First-principles data

- thermal ALD of Ru on Ru(10-15) from Ru(EtCp)2, then N2H4, doses: 10 Pa for 2 s then 100 Pa for 10 s, with 5 s purges: a mean-field microkinetic model on r2SCAN+rVV10//rev-vdW-DF2 (worse than guessing on published processes) (remark: this model missed its lab check; every site acts as a step edge in the model; the precursor already loosens a ligand as it lands; the model has no sink for the precursor's carbon, so any that stays limits growth; no growth of Ru; that may be false, as this functional puts deposition too far uphill) net growth per cycle (GPC) of Ru at 100 °C 0.00 atoms/nm²